First-principles data

Within rev-vdW-DF2//r²SCAN+rVV10, the etch step (*Si)3SiBr + Cl(g) → Si-Cl-Si, with the radical bridging the two atoms whose bond has parted (Cl• breaking the Si-Si back bond) on Br-terminated Si(111) with one Br per top-layer Si atom (A = 1.15 nm² per surface cell) (remark: r2SCAN+rVV10 missed its lab check on barriers; a higher saddle may lie on the way; a lower path may exist; any barrier to the etchant's arrival is left out; semilocal DFT tends to lower or remove radicals' barriers; the saddle covers only a later part of the step; the saddle covers only part of the step) is found to have a reverse barrier from an intermediate of 0.03 eV.
The reaction O-GaMe2* + O3 → O-GaMe(OOOMe)* (oxidant's insertion; following O-H* + GaMe3 → O-GaMe2* + CH4; the grafted Ga is bonded to one O and one OH of the surface) on α-cristobalite SiO2(101) with 4.9 single silanols per nm² (1.63 nm² cell) was studied in HSE06-D3(BJ)//r²SCAN+rVV10 (remark: not checked against measurements; a higher saddle may lie on the way; a lower path may exist; one determinant describes ozone poorly; the saddle covers only a later part of the step; the saddle covers only part of the step; the saddle may be that of another motion), where its ΔE‡_rev equals 2.56 eV.
Within DFT (r2SCAN), a regular O atom near the interface of SiO₂ on Si(110) (0.7 Å into the amorphous SiO2 from interface 1, total charge +1, reaction: H in a bond of the channel → H on the interface's O) (remark: one path at one site in one model; not checked against measurements) is found to have an energy of the transition state relative to the final state of 1.33 eV.
a normal Al-O bond in the near-interface region of Al₂SiO₅ on GaN(0001) (1.1 Å into the amorphous Al2SiO5 from interface 2, the N face, (000-1), of GaN against Al2SiO5, total charge 0, reaction: Al-O + H2 → Al-H + H-O) was studied in hybrid DFT (HSE06) (remark: one path at one site in one model; the bonds that change differ from those named; the products have a lower arrangement; not checked against measurements), where its energy of the transition state relative to the final state equals 0.59 eV and its total-energy change from initial to final state equals 0.66 eV.
Within HISS, O-vacancy defect near the interface of an amorphous La₂O₃ film on amorphous HfO₂ (0.5 Å into the amorphous HfO2 from interface 1, total charge 0, reaction: the O vacancy + H2 → 2 H on its cations) (remark: one path at one site in one model; may include a change elsewhere in the stack; a lower spin state wasn't relaxed; not checked against measurements) is found to have an energy of the transition state relative to the final state of 3.75 eV.
Within ωB97M-V//r²SCAN+rVV10, the etch step *GaCl + HCl(g) → *GaCl-Cl + H (on 1 P), where Cl is shared with Ga (HCl splitting its H-Cl bond; once the site has reacted with 1 HCl) on GaP (110) surface, no adsorbates (A = 1.25 nm² per surface cell) (remark: not checked against measurements; a higher saddle may lie on the way; the saddle covers only a later part of the step; the saddle covers only part of the step) is found to have an activation barrier in the reverse direction of 0.04 eV.
Within hybrid DFT (HSE06), an unsaturated bond on a Si atom bonded to three other Si atoms, close to the interface of Si₂N₂O on Si(001) (1.0 Å into the Si from interface 2, total charge 0, reaction: Si• + H2O → Si-OH + H) (remark: one path at one site in one model; the bonds that change differ from those named; the released atom ends up bonded, not free; not checked against measurements) is found to have an energy of the transition state relative to the final state of 1.29 eV.
an O vacancy near the interface of SiO₂ on Si₀.₂₅Ge₀.₇₅(001) at its own lattice constant (0.1 Å into the Si0.25Ge0.75 from interface 1, total charge 0, reaction: Si-Si + HF → Si-F + H-Si) was studied in r²SCAN+rVV10 (remark: one path at one site in one model; an end point may not be fully relaxed; the path dips below its end; not checked against measurements), where its energy of the transition state relative to the final state equals 1.72 eV.